Calculated properties

Calculations on La2YNi2B2N3 (space group I4/mmm) with r2SCAN meta-GGA yield a formation energy of -1.2 eV atom⁻¹.
With r2SCAN meta-GGA, we obtain for Zr3N2 (space group R-3c) a formation energy of -1.6 eV atom⁻¹.
With r2SCAN meta-GGA, we obtain for Fe6Mn2Co (space group R-3) (remark: doubtful: the cell isn't fully relaxed) a formation energy of 0.1 eV atom⁻¹.
Calculations on Nb3V3Pt2 (space group R32) with r2SCAN meta-GGA yield a formation energy of -0.4 eV atom⁻¹.